DFT results

Formula & Space group & System & Method & E$_{vac}$ − E$_{VBM}$ [eV] \\
\hline
Li$_{2}$HfO$_{3}$ & No. 12 & (100)-oriented surface, 14.0 Å thick layer & LDA & 6.28 \\
Li$_{2}$Sr$_{2}$CTe & No. 31 & (100)-oriented surface, 8.2 Å thick layer & PBE+D3(BJ) & 2.32 \\
ordered Ca$_{0.5}$Sr$_{0.5}$F$_{2}$ & No. 166 & (11$\bar{2}$0)-oriented surface, 7.9 Å thick layer & HSE06@PBE & 8.46 \\
YAlO3 & - & (11-20) film, about 8 Å thick (on the ordered crystal's own axes), with S for the outermost O & BLYP & 7.03 \\